DFT results

| Compound | Space group | Case | Functional | Remark | Result |
|---|---|---|---|---|---|
| NbC | Fm-3m | Hf solute, chemical potentials bounded by the elemental phases or spontaneous vacancy formation, competing compounds not considered | r²SCAN | this method missed its lab check; this route is in doubt | equilibrium activation energy Q for diffusion via Nb vacancies in the Nb-rich limit, measured from its lowest-energy site 8.31 eV; C-rich equilibrium activation enthalpy of diffusion via V_Nb, with its most stable site as the zero of energy 8.25 eV |
| non-crystalline In-Ga oxide of metal composition In:Ga = 1:2 | - | Ga atom (bonded to 4 O; 3.64 Å from the defect) at an O vacancy holding one H (charge -1; as H on metal; the missing O was bonded to 2 In and 1 Ga; nearest metals Ga at 1.6 Å, In at 2.4 Å, In at 2.5 Å, Ga at 3.2 Å and Ga at 3.4 Å) | r²SCAN | not checked against measurements; a learned potential made the glass; metals trap two of the electrons, and in HSE06 such forms are almost never as stable as charge +1; includes a lasting rearrangement of the glass; without the cell's charged background, about 0.2 eV higher per unit of positive charge; with the core hole its sign may differ | initial-state chemical shift of the Ga 1s binding energy from its mean in the defect-free film 0.39 eV; ΔE$_B$(Ga 1s, initial state) with respect to the same site in the defect-free cell 0.58 eV |
| a shorted capacitor of polar (Pca21) HfO2 (111) between Ru(0001) electrodes | - | 6 cation planes thick, hcp Ru strained to fit the film, abrupt single-domain model, polarization counted from cubic fluorite, with 1/2 N added for each outermost cation at its top interface, polarized away from the top interface, planes counted from the interface that the polarization points away from | r2SCAN+rVV10 | not checked against measurements | layer-resolved density of states at E$_F$ for cation layer 1 0.035 per eV per cation; layer-resolved density of states at E$_F$ for cation layer 2 0.0018 per eV per cation; layer-resolved density of states at E$_F$ for cation layer 3 0.00013 per eV per cation; layer-resolved density of states at E$_F$ for cation layer 4 0.00030 per eV per cation; layer-resolved density of states at E$_F$ for cation layer 5 0.0056 per eV per cation; layer-resolved density of states at E$_F$ for cation layer 6 0.12 per eV per cation |
| bixbyite In2O3 | Ia-3 | Mo on In's site next to interstitial F, charge +1, spin 1/2, on the In site with 6 O at a mean 2.19 Å, about C1 symmetry, nucleus: F with 1 Mo at 2.07 Å, 2 In at 2.21 to 2.37 Å and 2 O at 2.30 to 2.36 Å, part of the defect, 2.07 Å from the atom with the most spin | PBEsol on HSE06 geometries | - | integrated spin magnetization in the atom's Voronoi volume 0.020 electrons |